DFT results

1. free-standing ZrO2 slab (parent phase: polar orthorhombic Pca21, orientation: (001), cation layers: 4), polar axis c, with 2 H2O taken up on each face and 1 × (H⁺ taken off on the positive face and H⁺ added on the negative face) per 27 Å² cell: HSE06 on r²SCAN+rVV10 geometries (remark: not checked against measurements; rough, as the bare film leaves this phase) H2O adsorption energy per cell relative to the bare film (negative = favorable) -4.740 eV